DFT results

rev-vdW-DF2//r²SCAN+rVV10 gives the reaction [C3H8N]* + Hf(NMe2)4 → NMe2* + [C3H8N]Hf(NMe2)3* (Hf(NMe2)4 = tetrakis(dimethylamido)hafnium) at a full inhibitor layer of trimethylamine (bound by NMe3 → C3H8N* + ½ H2; 3.2 per nm²) on bare Ru(0001) (1.57 nm² cell) (remark: not checked against measurements; from a constrained structure, not a true saddle; the true top may be higher) a transition-state energy relative to the separated reactants of 0.84 eV and an activation barrier from the adsorbed state of 1.51 eV.

optB88-vdW//r²SCAN+rVV10 gives the reaction O-[C3H9Si]* + ZrCl4 → O-ZrCl3* + [C3H9Si]Cl at a full inhibitor layer of (dimethylamino)trimethylsilane (bound by SiMe3(NMe2) + H* → SiC3H9* + C2H7N; 2.8 per nm²) on a-SiO2 (4.1 OH/nm²) (1.45 nm² of surface per supercell) (remark: not checked against measurements; one patch of a glass that a learned potential made; the slab has a lower form) a transition-state energy relative to the separated reactants of 0.99 eV, an activation barrier from the adsorbed state of 1.68 eV, a reaction energy before product desorption, relative to the separated reactants of -0.58 eV and a reaction energy including product desorption, relative to the separated reactants of -0.10 eV.

optB88-vdW//r²SCAN+rVV10 gives the reaction Hf(NMe2)4 → Hf(NMe2)3* + NMe2* (Hf(NMe2)4 = tetrakis(dimethylamido)hafnium) at a full inhibitor layer of 1,3-dimethylimidazol-2-ylidene (bound by IMe → C5H7N2* + ½ H2; 3.4 per nm²), less one molecule per cell, on clean Cu(111) (1.48 nm² of surface per supercell) (remark: not checked against measurements; the inhibitors move aside, over an unknown barrier) a transition-state energy relative to the separated reactants of 1.54 eV, an activation barrier from the adsorbed state of 2.75 eV and a reaction energy before product desorption, relative to the separated reactants of 1.32 eV.

PBE0-D3(BJ) on r²SCAN+rVV10 geometries gives the reaction Si-O + H2O → Si-OH + H-O of one molecule with one Si-O bond in non-crystalline Y2Si2O7 (one site chosen for a low-lying TS, bond length 1.57 Å, attacked Si neighbors: 4 O, leaving O neighbors: 1 Si + 1 Y, Si–O–Y angle: 139°) (remark: barely checked against measurements; a learned potential made the glass; other bonds change too; probably about 0.2 eV too low, to judge by coupled cluster on molecules; the search is unsure in glasses with a metal; the highest of 2 saddles; the attacked bond doesn't fully break; includes a lasting rearrangement of the glass; a higher saddle may lie on the way) an energy of the activated complex relative to the free gas and the bare glass of -0.10 eV.